Calculated properties

With diffusion Monte Carlo on cohesion (with LDA's fixed nodes), we obtain for potassium chlorite (Cmcm) a cohesive energy E_coh from diffusion quantum Monte Carlo of 2.58 eV/atom. Calculations on caesium tellurate (Pnma) with diffusion Monte Carlo on cohesion (with LDA's fixed nodes) yield a cohesive energy E_coh from diffusion quantum Monte Carlo of 3.53 eV/atom. With diffusion Monte Carlo on cohesion (with LDA's fixed nodes), we obtain for MgAl2GeN4 (I-42m) a cohesive energy E_coh from diffusion quantum Monte Carlo of 5.15 eV/atom. Calculations on tribarium diarsenate (R-3m) with diffusion Monte Carlo on cohesion (with LDA's fixed nodes) yield a cohesive energy E_coh from diffusion quantum Monte Carlo of 5.19 eV/atom.